Compound; System; Functional; Remark; Result
Sn_6 adsorbed on pristine β-Si3N4(0001); lowest form found, unreacted with the surface; PBEsol; "the same calculation in r2SCAN+rVV10 missed its lab check; the program warned about an electronic state; the surface is metastable, as it has a lower form"; binding energy per atom against free atoms (positive if bound) 4.60 eV
a 4-atom Sn cluster on Si(100)-(2×1), with one H on each dimer atom; lowest form found, unreacted with the surface; HSE06+D3(BJ)//r²SCAN+rVV10; "the same calculation in r2SCAN+rVV10 missed its lab check; rests on an intact structure that is metastable against reacting with the surface"; "binding energy per atom against free atoms (positive if bound) 2.51 eV; energy to split into adsorbed clusters of 2 and 2 atoms 1.95 eV"